Simulation summary

We ran r²SCAN on LaY₂H₆ (I4/mmm, No. 139) and found that its density is 4.65 g/cm³, its energy above competing phases is 11 meV/atom, its cohesive energy is 3.68 eV/atom and its states at Fermi level is 0.25 per eV per atom.
When Cs₂NiFeO₄ (P222₁, No. 17) is calculated with r2SCAN+U, the density is 5.10 g/cm³ and the energy above competing phases is 38 meV/atom.
When Cs₄₈CrAg₁₅Te₁₆ (I4mm, No. 107) is calculated with r²SCAN, the density is 3.88 g/cm³, the energy above competing phases is 82 meV/atom and the cohesive energy is 2.11 eV/atom.
We ran r²SCAN on B2 PdIn and found that its density is 10.47 g/cm³ and its states at Fermi level is 0.313 per eV per atom.